Task: estimate the r²SCAN+rVV10 with HSE06 band edges result for the CdSe(100) [F-43m]/CuAlTe2(001) [I-42d] heterojunction, fit 2 (remark: not checked against measurements).
Answer: band offset VBM(CdSe) − VBM(CuAlTe2) -1.01 eV and band offset CBM(CdSe) − CBM(CuAlTe2) -1.73 eV

Q: What does r²SCAN+rVV10 with HSE06 band edges give for I41/a CaWO4(001) on Fm-3m KF(100)?
A: The band offset VBM(CaWO4) − VBM(KF) is 1.13 eV and the band offset CBM(CaWO4) − CBM(KF) is -1.69 eV.

Task: estimate the r²SCAN+rVV10 with HSE06 band edges result for I4/mmm Sm2O2Te(103) on P-4m2 AlInAs2(100) [zincblende (110)] (remark: 4f levels left out).
Answer: band offset VBM(Sm2O2Te) − VBM(AlInAs2) -0.83 eV and band offset CBM(Sm2O2Te) − CBM(AlInAs2) -0.20 eV

Q: What does r²SCAN+rVV10 with HSE06 band edges give for P4/nmm BiOI(001) on Fd-3m MgIn2S4(100)?
A: The band offset VBM(BiOI) − VBM(MgIn2S4) is 0.51 eV.